Formula & Space group & System & Theory & Remark & Result \\
\hline
(CH$_3$)$_3$CNH$_2$ adsorbed on the Ir(111) surface with 1.9 preadsorbed Cp ligands per nm² & - & 1.61 nm² cell & rev-vdW-DF2 & the layer has a lower arrangement that the search missed & sum of net atomic Bader charges over the adsorbate 0.16 e; change in surface work function after adsorption -0.45 eV; harmonic ν$_{max}$ of the adsorbate 3314 cm⁻¹ \\
interstitial Cl in amorphous InGaZnO4 of low density (5.24 g/cm³) & - & mean over sites & HISS + transition-state theory with r²SCAN prefactors & a learned potential made the glass; not checked against measurements; a lower hop is often missed; one hop doesn't show how mobile it is; leaves out hops that are too fast for the theory, which lowers the mean & log10 of the lowest-barrier Cl jump rate, s⁻¹, charge state -1, T = 100 °C 1.9; log10 of the lowest-barrier Cl jump rate, s⁻¹, charge state -1, T = 250 °C 4.9; log10 of the lowest-barrier Cl jump rate, s⁻¹, charge state -1, T = 400 °C 6.7 \\
1T-TiS$_2$ monolayer, free-standing, with one top-side S point vacancy and one W atom & - & - & r²SCAN+rVV10 & not checked against measurements; a lower path may be missing; a trap on the path costs more to leave; assumes that the spin changes freely & through-sheet diffusion barrier from above, starting at the landing site 0.60 eV; E$_a$ for penetration of the sheet from below, from the landing site 1.11 eV \\
ligand redistribution Pt(CH$_3$)Cl(CO)$_2$(g) + Al(CH$_3$)$_3$(g) → Pt(CH$_3$)$_2$(CO)$_2$(g) + Al(CH$_3$)$_2$Cl(g) & - & - & ωB97X-D3(BJ) & - & entropy change from separated reactants to the transition state on the singlet potential energy surface at 298 K and 1 bar -199.0 J/(mol K); zero-point energy correction to the activation enthalpy from separated reactants (singlet pathway) 6.7 kJ mol⁻¹ \\
gas-phase dissociation Co(CO)(NO)(NCMe) → Co(CO)(NO) + MeCN & - & NCMe: acetonitrile & CCSD(T)//ωB97X-D3(BJ) & not checked against measurements; some of this molecule's thresholds have a large triples correction & BDE(0 K) 1.41 eV \\
monoclinic zirconium(IV) oxide & - & defect pair of tantalum replacing zirconium and germanium replacing zirconium, in its lowest form at each charge & DD-r²SCAN & not checked against measurements & relaxation volume ΔV$_{rel}$ of the -1 charge state, Fermi energy at the valence band edge 4.8 Å^3; relaxation volume at charge -1, Fermi level at the bottom of the conduction band 4.5 Å^3; linear strain dependence of the formation energy under in-plane biaxial tension on (001), defect charge -1, Fermi level pinned at the valence band edge -85 meV/%; strain derivative of the defect formation energy under uniaxial tension along [100], charge state -1, Fermi level at the VBM -77 meV/% \\
the reaction SiH3CH3* → SiH2CH3* + H* on Si-terminated TaSi2(10-12) precovered with 6.5 I per nm² & - & 1.53 nm² cell & harmonic transition-state theory on rev-vdW-DF2 & this method missed its lab check on clean surfaces' barriers; the surface itself rearranges; an adsorbed state may be short-lived; the barrier may be far too high, as the path may not begin at the reactant's lowest pose; the layer rearranges into a higher form than its reference, and a lower one may exist; the search may have missed a lower arrangement of the layer; the barrier may be far too high, as the top wasn't joined to the reactant; getting through the layer probably has a higher barrier; no saddle, as the path falls straight to the products & log10 of the forward rate coefficient in s⁻¹ at 200 °C -1.8; log10 of the forward rate coefficient in s⁻¹ at 300 °C 0.2; log10 of the forward rate coefficient in s⁻¹ at 400 °C 1.6 \\
Y-substituted polar orthorhombic HfO$_2$ with Y on 6.25% of cation sites and 1.56% of the O sites vacant to compensate it & - & clamped to the polar phase's (001) plane at -1% biaxial strain, in its own lowest orientation, one quasi-random Hf30Y2O63 cell & r2SCAN & not checked against measurements & shortest axis of the pseudocubic unit cell 4.995 Å; length of the middle pseudocubic axis 5.121 Å; long-axis lattice parameter of the pseudocubic cell 5.208 Å \\
CoSi2 & Fm-3m & F trapped at a vacancy of Co, F next to 2 Si, including the vacancy's formation, F taken from HF with release of H2, removed Co referred to the pure element & r2SCAN & not checked against measurements & solution energy without ZPE correction 2.95 eV; zero-point-corrected energy of solution ΔE$_{sol}$ 2.88 eV \\
rhombohedral LaAlO3 & R-3c & Hf on Al's site next to interstitial H, in its lowest form at each charge & HSE06 & rough, as the host's stress is far from linear; the supercell may bias an open shell's anisotropy; it may have changed its form; not checked against measurements & CTL (+1/0) referenced to the valence band edge, -2% in-plane biaxial strain on (001) 2.046 eV; thermodynamic transition level (+1/0) relative to the valence band maximum, uniaxial stress along [100] giving +1% strain, energetically preferred orientation 1.838 eV \\
(Nd, Ta) co-doped rutile TiO$_2$ with 1 Nd and 1 Ta on Ti sites in 16 formula units & - & lowest arrangement found, stress-free, space group Cm, the ideal rutile cell's axes a ≤ b & LDA & the same calculation in r2SCAN+rVV10 missed its lab check; the rutile cell is partly reconstructed; the rutile cell can't hold a distortion that may lower it; the cell is polar, so this may be a frozen ferroelectric's response; undoped rutile TiO2 comes out much too soft & frequency of the soft mode polarized along a 38 cm⁻¹; polar soft-mode frequency ω$_{SM}$ along b 38 cm⁻¹; soft phonon frequency for polarization along c 63 cm⁻¹; fraction of the a-axis ionic permittivity due to the soft mode 0.19; relative contribution of the soft mode to the lattice dielectric constant along b 0.19; ratio of the soft-mode dielectric strength to the ionic permittivity along c 0.43 \\
clean 4H-SiC(11$\bar{2}$0) after uptake of 11.2 HF/nm² & - & 1.07 nm² cell & r²SCAN+rVV10 & a rebuilt layer, which a real surface needn't reach; from a provisional projection & initial mean ICOHP of the Si–C back bonds that survive modification, for surface Si that ends up lifted and bonded to 2 added F -9.25 eV; ⟨ICOHP⟩ of intact Si–C back bonds after modification (lifted surface Si carrying 2 added F) -7.59 eV \\
bare tetragonal SrTiO3(001), SrO-ended & - & ordered monolayer of the carboxylic acid C11H5F17O2 (R-COOH → RCOO* + H*, R = 1H,1H,2H,2H-perfluorodecyl, H* on a surface anion), 2.2 molecules per nm², 2 per cell & r²SCAN+rVV10 on rev-vdW-DF2 geometries & not checked against measurements & ΔE$_{rxn}$ per molecule (vs uncoated surface + gas, negative if favourable) -3.27 eV \\
fluorinated monoclinic HfO2(-111), with 18.3 F per nm², after adding 3.1 HF per nm² & - & one impact of a neutral 25 eV Ar atom, incident along the normal, aimed at a point 0.1 Å from the highest Hf atom, on a line that passes 0.82 Å from F 1.7 Å above the top and 0.10 Å from Hf at the top, slab at 0 K, depths below the host's highest atom, negative above it & r²SCAN molecular dynamics & the total energy wasn't well conserved; one trajectory, not a mean & projectile kinetic energy E$_k$ at time 53 fs 5.11 eV; projectile kinetic energy E$_k$ at time 64.9 fs 5.55 eV; projectile kinetic energy E$_k$ at time 76.9 fs 5.58 eV; projectile kinetic energy E$_k$ at time 88.9 fs 5.54 eV \\
wurtzite GaN & P63mc & Mn on Ga's site next to P on N's site, in its lowest form at each charge & HSE06 & not checked against measurements & P$_{min}$ (q = +1, E$_F$ at VBM), lowest principal value of the elastic dipole tensor P$_{ij}$ (P > 0 for expansion) 9.7 eV; intermediate principal value of the elastic dipole tensor (positive = expansive) for charge state +1, Fermi level at the VBM 15.4 eV; largest elastic dipole eigenvalue at charge +1, Fermi energy at the valence-band maximum (positive if the lattice expands) 22.3 eV \\
3R-moly disulfide & - & calcium replacing molybdenum & DD-RSH-CAM & a charge may not be stable & (-3/-2) thermodynamic transition level above the valence band edge 1.29 eV; (-3/-2) thermodynamic transition level below the conduction band edge 0.03 eV \\
amorphous oxide with a metal composition of In:Ga:Zn = 1:4:1 & - & In atom (bonded to 5 O and 1 H; to 6 O without the defect; 2.30 Å from the defect) at an O vacancy holding one H (charge +1; as H on metal; the missing O was bonded to 1 In, 2 Ga and 1 Zn; nearest metals Ga at 1.8 Å, In at 2.3 Å, Ga at 2.8 Å, Zn at 2.9 Å and Zn at 3.2 Å) & LAK on r²SCAN geometries & such values missed their lab check, which had only other elements; a learned potential made the glass & ¹¹⁵In quadrupolar coupling constant C_Q -318 MHz \\
IrSi (iridium monosilicide) & Pnma & tin replacing iridium & r2SCAN & - & Bader charge on Sn 0.75 e; atomic magnetic moment of tin 0 μB; defect relaxation volume 10.8 Å^3; shortest tin-silicon distance 2.63 Å; shortest tin-iridium distance 2.69 Å \\
Si-C bond cleavage of the SiF$_3$-CF$_3$ cluster by molecular HF in aqueous solution (pristine or plasma-exposed low-k film model) & - & 3 further explicit waters, etchant at 1 mol/L, associative path & ωB97M-V/SMD//B3LYP-D4 & this method missed its lab check & G$_{rel}$ of the reactant complex (RC) at 25 °C, with the infinitely separated reactants set to zero 33.1 kJ mol⁻¹; ΔG(separated reactants → intermediate adduct) at 25 °C -51.5 kJ mol⁻¹; Gibbs energy of the second transition state relative to the separated reactants, Si–O forms, Si–C breaks and H transfer, 25 °C 62.4 kJ mol⁻¹; ΔG of the product complex vs. separated reactants (25 °C) -152.3 kJ mol⁻¹ \\
amorphous In-Ga-Zn oxide (In:Ga:Zn = 5:1:3) & - & Ga atom (with a share of the trapped electrons; neighbours O at 1.88, 1.95 and 1.97 Å; nearest metal In at 2.64 Å; 4.63 Å from the defect) at interstitial H (charge -1; as a hydroxyl; nearest metals Zn at 2.6 Å, Zn at 2.6 Å, In at 2.6 Å, In at 2.6 Å and Ga at 2.7 Å) & HSE06 on r²SCAN geometries & such values missed their lab check; a learned potential made the glass; metals trap two of the electrons, and in HSE06 such forms are almost never as stable as charge +1; includes a lasting rearrangement of the glass & quadrupole interaction constant C_Q of the ⁷¹Ga nucleus -21.6 MHz; quadrupolar asymmetry 0.31 \\
bare Ge(100) in the p(2×2) buckled-dimer reconstruction & - & Co atom (bonded to 5 C and Co, and to Ge of the surface) of intact adsorbed dicobalt hexacarbonyl tert-butylacetylene, coverage 0.78 per nm² & PBEsol ΔSCF on r²SCAN+rVV10 geometries & its lab check passed, but had no case like this; partly dissociated, with a bond stretched by over 18%; its calibration, in a metal, may not carry over; less sure for a transition metal in a compound & BE(Co 2p3/2) relative to E$_{vac}$ of the surface prior to adsorption (single-line experimental calibration) 784.94 eV \\
normal Si-Si bond with added nitrogen near the Si(001)/SiO$_2$ interface in model 2 & - & 1.9 Å into the Si from interface 1 & HSE06 & one site in one model; the defect moves or rebonds away from this site; this method missed its lab check & +1/0 trap level above the silicon valence band edge 0.88 eV \\
cubic yttrium sesquioxide & - & defect pair of nitrogen replacing oxygen and hafnium replacing yttrium, charge -1, C1 symmetry, atom: the defect's N, with 1 Hf, 3 Y and 1 O as neighbours & r2SCAN & - & Einstein frequency along the stiffest axis (all other atoms fixed) 668 cm⁻¹; single-atom vibrational frequency along the axis of intermediate stiffness with all other atoms frozen 448 cm⁻¹; single-atom vibrational frequency in the softest direction with all other atoms frozen 440 cm⁻¹ \\
gas-phase reaction In(CH$_3$)F$_2$ + HF → InF$_3$ + CH$_4$ & - & - & PBE0-D3(BJ)//ωB97X-D3(BJ) & the same calculation in ωB97M-V missed its lab check on activation energies & enthalpy of the singlet transition state relative to the separated reactants at 298 K 52.7 kJ mol⁻¹ \\
wurtzite AlN & P63mc & Zr on Al's site next to a vacancy of N, charge 0, spin 1, about Cs symmetry, nucleus: Zr with 4 N at 2.10 to 2.86 Å, part of the defect and with the most spin & HSE06 & hardly checked against measurements for such a metal; the orbital term is left out, and may be large; the isotropic part lacks core polarization & axial hyperfine parameter b of ⁹¹Zr (defined by A∥ = a + 2b) -6.88 MHz \\
a free-standing (110) film of 6 cation layers cut from tetragonal (P42/nmc) Hf0.5Zr0.5O2 & - & indexed on a 3.6 × 3.6 × 5.2 Å cell, Hf and Zr in alternate planes, with 1 × (O replaced by 2 Cl) on each face per 26 Å² cell & r²SCAN+rVV10 & not checked against measurements; the film left that phase as it relaxed, and what it became depends on the search & relaxation of the metal-layer spacing d_1,2 compared with the bulk crystal (first layer on the side with the higher vacuum energy level) 6.0 %; relaxation of the metal-layer spacing d_2,3 compared with the bulk crystal (first layer on the side with the higher vacuum energy level) 4.6 %; relaxation of the metal-layer spacing d_3,4 compared with the bulk crystal (first layer on the side with the higher vacuum energy level) 4.5 %; relaxation of the metal-layer spacing d_4,5 compared with the bulk crystal (first layer on the side with the higher vacuum energy level) 4.6 %; relaxation of the metal-layer spacing d_5,6 compared with the bulk crystal (first layer on the side with the higher vacuum energy level) 5.5 % \\
TS1 of Ga-O bond cleavage in the Ga$_2$O$_3$ cluster model Ga(OH)F(H$_2$O)-OGa(OH)$_2$(H$_2$O) by H$_2$O$_2$ in water, with the O-O bond of H$_2$O$_2$ retained & - & 3 further explicit waters, etchant at 1 mol/L, a path on which the metal first binds the new group; at this point: Ga-O forms & B3LYP-D4/C-PCM & - & magnitude of the imaginary vibrational frequency 73 cm⁻¹; forming Ga–O bond distance 2.653 Å \\
the aqueous cleavage of the Si-O bond of Si(OH)2F-OSi(OH)3 (a cluster model of SiO2) by H3PO4 & - & 1 further explicit water, etchant at 1 mol/L, associative path & PBE0-D3(BJ)/SMD//B3LYP-D4 & this method missed its lab check & activation free energy at 25 °C (largest rise from the reactants or any earlier minimum) 58.5 kJ mol⁻¹; lg(k/s⁻¹) per bond from Eyring theory at 25 °C and c(etchant) = 1 mol/L 2.5 \\
GaSb (gallium(III) antimonide) & - & cobalt replacing gallium, charge -1, 3 unpaired electrons & r2SCAN & - & separation between the cobalt atom and each of its 4 nearest antimony atoms 2.55 Å; Co–Sb stretching force constant for the 4 nearest Sb neighbors 5.2 eV/Å² \\
CoSi & P213 & randomly placed interstitial N atoms, 12.0 per 100 lattice sites, begun with parallel moments, atoms at rest, averaged over directions & r²SCAN + Kubo-Greenwood on PBEsol geometries & not checked against measurements; unreliable and perhaps mostly an artifact, as the method gives even the perfect crystal a sizable resistivity; the host has few or slow carriers, so it may be off severalfold; some moments ended antiparallel, which may not be the lowest order; not fully relaxed; this functional tends to overestimate metals' moments & spin-resolved residual resistivity for spin aligned with the starting magnetization 720 micro-ohm cm; residual resistivity ρ_↓ of the spin channel antiparallel to the initial magnetic moments 1200 micro-ohm cm \\
amorphous In-Zn oxide (In:Zn = 2:1) & - & O atom (neighbours Zn at 2.02 Å (which has 4 O), In at 2.20 Å (6 O), In at 2.20 Å (5 O), In at 2.34 Å (6 O)), defect-free, quenched sample 6, 1 eV broadening, energy scale calibrated to ZnO's measured peak & r²SCAN with half a core hole & not checked against measurements; a learned potential made the glass & maximum cross-section σ$_{max}$ of the 1st of 3 O K-edge absorption peaks 1.10 Mb; oxygen K-edge photoabsorption cross section at peak 2 of 3 1.06 Mb; O K-edge XANES peak cross-section (peak 3 of 3) 0.96 Mb \\
bare aluminum (111) substrate & - & band of the symmetric Al-Mo stretch of Mo bonded to four Al and four Cl (mixed with the motion of the slab's own bonds; Al-Cl stretch of Cl bonded to Al and Mo; one mode per cell) at the reacting site before the step MoCl4* → MoCl3* + Cl* (earlier: MoCl5 dissociates at its bond to Cl), 1.1 nm² cell & r²SCAN+rVV10 & - & bond length averaged over the stretching bonds 2.582 Å; longitudinal Cartesian force constant between the bonded atoms 5.1 eV/Å²; fraction of the band's vibrational character from the assigned motion 43 % \\